Calculated properties

Crystal, Space group, Case, Functional, Remark, Result
Mg-Ta-Pt compound MgTaPt2, "Pmm2, orthorhombic", -, HSE06, doubtful: it includes the strain energy of another functional's geometry, heat of formation -0.8 eV/atom
cesium rubidium indium fluoride Cs2RbInF4, "P2/m, monoclinic", -, vdW-DF2, -, theoretical band gap E_g 3.3 eV
W-Ta-Ru-Ni compound WTaRuNi, "Pmmm, orthorhombic", -, PBEsol, -, ν_H 0.332; v_L (polycrystal) 5.206 km/s; shear sound speed (polycrystalline) 2.613 km/s; Debye temperature from elastic constants 360.7 K
Ga2Al2P3Sb, "C2, monoclinic", under 1.5 GPa, HSE06, -, V/N 22 Å³ per atom
PbTi2O5, Pmmn, -, PBEsol, without LO-TO splitting, highest Γ-point phonon frequency 858 cm^-1
Mg-Sc-Al compound MgSc2Al, "Fm-3m, cubic", -, r2SCAN, -, density of states within about 0.2 eV of the Fermi energy 0.611 states/eV per atom; average band velocity magnitude at E_F 3.528 10⁵ m/s; modulus of rigidity (Hill average) 46.21 GPa; isotropic Young's modulus in the Voigt–Reuss–Hill (VRH) scheme 113.1 GPa; elastic constant C11 94.62 GPa; elastic constant C12 54.96 GPa
CuCN (copper cyanide), "R3m, rhombohedral", lattice fixed to that of AgCN, revM06, -, theoretical band gap E_g 6.6 eV
SnGeS4, "Cmmm, orthorhombic", -, PBEsol, -, lowest q = 0 optical phonon frequency ν_opt (minus sign if imaginary) -90.39 cm^-1
Sc2Ge, P63/mmc, -, HSE06, without LO-TO splitting, highest Γ-point phonon frequency 278 cm^-1
Pb2TeBr2, "C2/m, monoclinic", -, r²SCAN+rVV10, -, V/N 35 Å³ per atom
D022 VPd3, -, +4.5% [100]/[001] shear strain, r2SCAN, -, density of states within about 0.2 eV of the Fermi energy 0.819 states/eV per atom; average band velocity magnitude at E_F 3.310 10⁵ m/s; electron spin polarization in an energy window around E_F 41.83 %; maximum atom-resolved spin moment 1.455 μ_B; strain energy per atom 10.48 meV/atom; shearing stress (τ) 5.132 GPa
Tl2In2BrCl5, P1, -, PET-OMAD-S (machine-learned potential), -, "modulus of rigidity (Hill average) 3.52 GPa; isotropic Young's modulus in the Voigt–Reuss–Hill (VRH) scheme 9.91 GPa; maximum zone-centre phonon frequency ω_max of the modelled cell 242.7 cm^-1; energy of mixing ΔE_mix (reference states: TlInCl3 and TlInBr3, both in space group R3) -0.702 meV/atom; ν_H 0.406; v_L (polycrystal) 2.175 km/s"